First-principles data

ωB97X-D3(BJ) predicts that the reactant complex of the gas-phase protolysis Co(Me-amd)2 + HCOOH → Co(Me-amd)(HCOO) + HMe-amd (quartet; HMe-amd: N,N'-dimethylacetamidine, Me-amd: N,N'-dimethylacetamidinate) has a length of the Co–N bond that is cleaved in the reaction of 2.03 Å, a Mayer bond order of the Co–N bond broken in the reaction of 0.99, a length of the H–O bond that is cleaved in the reaction of 1.01 Å, a Mayer bond order of the H–O bond broken in the reaction of 0.88, a distance between the Co and O atoms that become bonded in the reaction of 3.40 Å and a MBO(Co–O) for the bond formed during the reaction of 0.00.